aluminum nitride, lithium diffusing interstitially, path: the lowest for long-range travel along one line, charge +1 by DFT-r2SCAN (remark: not checked against measurements) → migration barrier at a hydrostatic volumetric strain of -1.5% 1.465 eV, migration barrier at a hydrostatic volumetric strain of +1.5% 1.398 eV, hopping barrier for (001) biaxial strain of -2% 1.641 eV, hopping barrier for (001) biaxial strain of +2% 1.240 eV, migration energy at -1% strain under uniaxial stress along [100] 1.469 eV, migration energy at +1% strain under uniaxial stress along [100] 1.396 eV
indium(III) phosphide, tin diffusing interstitially, path: the lowest for long-range travel, charge +2 by DFT-r2SCAN (remark: a rival form or path lies close; this method missed its lab check) → migration barrier at a hydrostatic volumetric strain of -1.5% 0.931 eV, migration barrier at a hydrostatic volumetric strain of +1.5% 0.942 eV, diffusion barrier with -2% equibiaxial strain applied in the (001) plane (most favourable orientation) 0.832 eV, diffusion barrier with +2% equibiaxial strain applied in the (001) plane (most favourable orientation) 0.844 eV, E$_m$ under [110] uniaxial stress at -1% strain (most favourable orientation) 0.865 eV, E$_m$ under [110] uniaxial stress at +1% strain (most favourable orientation) 0.858 eV
nickel, nickel vacancy diffusion, path: a nearest-neighbour hop by RPBE (remark: this method missed its lab check) → migration barrier at a hydrostatic volumetric strain of -1.5% 1.089 eV, migration barrier at a hydrostatic volumetric strain of +1.5% 1.025 eV, diffusion barrier with -2% equibiaxial strain applied in the (111) plane (most favourable orientation) 1.110 eV, diffusion barrier with +2% equibiaxial strain applied in the (111) plane (most favourable orientation) 0.978 eV, E$_m$ under [100] uniaxial stress at -1% strain (most favourable orientation) 1.025 eV, E$_m$ under [100] uniaxial stress at +1% strain (most favourable orientation) 0.981 eV
anatase TiO2 in I41/amd, Zr migration by the interstitial mechanism, path: the lowest for long-range travel, charge +4 by DFT-r2SCAN (remark: not checked against measurements) → migration barrier at a hydrostatic volumetric strain of -1.5% 2.006 eV, migration barrier at a hydrostatic volumetric strain of +1.5% 2.109 eV, hopping barrier for (001) biaxial strain of -2% 1.979 eV, hopping barrier for (001) biaxial strain of +2% 2.113 eV, E$_m$ under [100] uniaxial stress at -1% strain (most favourable orientation) 1.916 eV, E$_m$ under [100] uniaxial stress at +1% strain (most favourable orientation) 1.959 eV
hcp cobalt, cobalt-vacancy-assisted migration of cobalt-site germanium, path: the lowest for long-range travel by RPBE (remark: a rival form or path lies close; this method missed its lab check) → migration barrier at a hydrostatic volumetric strain of -1.5% 0.971 eV, migration barrier at a hydrostatic volumetric strain of +1.5% 0.903 eV, hopping barrier for (001) biaxial strain of -2% 0.993 eV, hopping barrier for (001) biaxial strain of +2% 0.863 eV, E$_m$ under [100] uniaxial stress at -1% strain (most favourable orientation) 0.892 eV, E$_m$ under [100] uniaxial stress at +1% strain (most favourable orientation) 0.902 eV
diamond (carbon), aluminum diffusing interstitially, path: the lowest for long-range travel, charge +1 by DFT-r2SCAN (remark: this method missed its lab check) → migration barrier at a hydrostatic volumetric strain of -1.5% 0.539 eV, migration barrier at a hydrostatic volumetric strain of +1.5% 0.441 eV, diffusion barrier with -2% equibiaxial strain applied in the (001) plane (most favourable orientation) 0.633 eV, diffusion barrier with +2% equibiaxial strain applied in the (001) plane (most favourable orientation) 0.420 eV, E$_m$ under [110] uniaxial stress at -1% strain (most favourable orientation) 0.434 eV, E$_m$ under [110] uniaxial stress at +1% strain (most favourable orientation) 0.406 eV
cubic yttria, arsenic diffusing interstitially, path: the lowest for long-range travel, charge -1 by DFT-r2SCAN (remark: a rival form or path lies close; not checked against measurements) → migration barrier at a hydrostatic volumetric strain of -1.5% 1.129 eV, diffusion barrier with -2% equibiaxial strain applied in the (001) plane (most favourable orientation) 1.075 eV, diffusion barrier with +2% equibiaxial strain applied in the (001) plane (most favourable orientation) 1.003 eV, E$_m$ under [110] uniaxial stress at -1% strain (most favourable orientation) 1.104 eV, E$_m$ under [110] uniaxial stress at +1% strain (most favourable orientation) 1.102 eV
monoclinic gallium(III) oxide, gallium-vacancy-assisted migration of gallium-site hafnium, path: the lowest for long-range travel along one line, charge -2 by DFT-r2SCAN (remark: depends on the cell's size; not checked against measurements) → migration barrier at a hydrostatic volumetric strain of -1.5% 2.493 eV, migration barrier at a hydrostatic volumetric strain of +1.5% 2.445 eV, hopping barrier for (001) biaxial strain of -2% 2.174 eV, hopping barrier for (001) biaxial strain of +2% 2.677 eV, migration energy at -1% strain under uniaxial stress along [100] 2.365 eV, migration energy at +1% strain under uniaxial stress along [100] 2.577 eV
tungsten, tungsten-vacancy-assisted migration of tungsten-site magnesium, path: the lowest for long-range travel by DFT-PBEsol (remark: this method missed its lab check) → migration barrier at a hydrostatic volumetric strain of -1.5% 1.793 eV, migration barrier at a hydrostatic volumetric strain of +1.5% 1.754 eV, diffusion barrier with -2% equibiaxial strain applied in the (110) plane (most favourable orientation) 1.706 eV, diffusion barrier with +2% equibiaxial strain applied in the (110) plane (most favourable orientation) 1.692 eV, E$_m$ under [100] uniaxial stress at -1% strain (most favourable orientation) 1.768 eV, E$_m$ under [100] uniaxial stress at +1% strain (most favourable orientation) 1.759 eV
copper, copper-vacancy-assisted migration of copper-site titanium, path: the lowest for long-range travel by DFT-PBEsol (remark: a rival form or path lies close; this method missed its lab check) → migration barrier at a hydrostatic volumetric strain of -1.5% 0.761 eV, migration barrier at a hydrostatic volumetric strain of +1.5% 0.703 eV, diffusion barrier with -2% equibiaxial strain applied in the (111) plane (most favourable orientation) 0.783 eV, diffusion barrier with +2% equibiaxial strain applied in the (111) plane (most favourable orientation) 0.700 eV, E$_m$ under [100] uniaxial stress at -1% strain (most favourable orientation) 0.701 eV, E$_m$ under [100] uniaxial stress at +1% strain (most favourable orientation) 0.688 eV
wurtzite GaN in P63mc, Ti migration by the interstitial mechanism, path: the lowest for long-range travel within one plane, charge +2 by DFT-r2SCAN (remark: a change of spin could lower the barrier; the supercell may bias an open shell's anisotropy; a doubtful electronic state; not checked against measurements) → migration barrier at a hydrostatic volumetric strain of -1.5% 2.094 eV, migration barrier at a hydrostatic volumetric strain of +1.5% 1.850 eV, hopping barrier for (001) biaxial strain of +2% 1.808 eV, E$_m$ under [100] uniaxial stress at -1% strain (most favourable orientation) 1.920 eV, E$_m$ under [100] uniaxial stress at +1% strain (most favourable orientation) 1.880 eV
silicon, sulfur diffusing interstitially, path: the lowest for long-range travel, charge 0 by DFT-r2SCAN (remark: this method missed its lab check) → migration barrier at a hydrostatic volumetric strain of -1.5% 1.423 eV, migration barrier at a hydrostatic volumetric strain of +1.5% 1.435 eV, diffusion barrier with -2% equibiaxial strain applied in the (001) plane (most favourable orientation) 0.989 eV, diffusion barrier with +2% equibiaxial strain applied in the (001) plane (most favourable orientation) 1.220 eV, E$_m$ under [110] uniaxial stress at -1% strain (most favourable orientation) 1.372 eV, E$_m$ under [110] uniaxial stress at +1% strain (most favourable orientation) 1.447 eV